| Formula | Space group | Case | Method | Result |
|---|---|---|---|---|
| YNi2B2C (yttrium nickel borocarbide) | I4/mmm, #139 | - | PBE | density of states within about 0.2 eV of the Fermi level 0.494 states/eV per atom |
| TaPtS3Se | - | 2D sheet, biaxially strained in plane by -2% | PBEsol | density of states within about 0.2 eV of the Fermi level 0.585 states/eV per atom; energy relative to the unstrained cell 8.785 meV/atom; mean in-plane stress, positive in tension -2.061 N/m |